crystal; space group; method; result
tetragonal CeCu₂Sn₂; P4/nmm; r2SCAN; sizes of spin moments (with spin-orbit coupling, Ce) 1.03 μB
tetragonal NiPdPtAl; I-4m2; r2SCAN; "sizes of spin moments (with spin-orbit coupling, Ni) 0.56 μB; net spin moment (with spin-orbit coupling) 0.55 μB per formula unit"
monoclinic Li₃BiMnO₆; C2; r2SCAN+U; sizes of spin moments (with spin-orbit coupling, Mn) 2.62 μB
monoclinic Rb₂PuF₇; C2/c; r2SCAN; "sizes of spin moments (with spin-orbit coupling, Pu) 2.54 μB; net spin moment (with spin-orbit coupling) 2.84 μB per formula unit"
Li2PbNpO6; R3; r2SCAN; sizes of spin moments (with spin-orbit coupling, Np) 0.95 μB
Rb2NiAuBr6; I4/mmm; r2SCAN+U+rVV10; "sizes of spin moments (with spin-orbit coupling, Ni) 1.47 μB; sizes of spin moments (with spin-orbit coupling, Au) 0.26 μB"
orthorhombic CeYbCuTe₃; Cmcm; r2SCAN+rVV10; sizes of spin moments (with spin-orbit coupling, Ce) 1.05 μB
Mn2Pd3Au4; C2/m; r2SCAN; sizes of spin moments (with spin-orbit coupling, Mn) 4.25 μB